perovskite BaTiO3:Pb (6 Pb_Ba per 8 f.u.), single SQS, relaxed to zero stress; LDA (remark: not checked against measurements); ΔE_f w.r.t. 0.25 BaTiO3 + 0.75 PbTiO3 (both perovskite) 9.3 meV per formula unit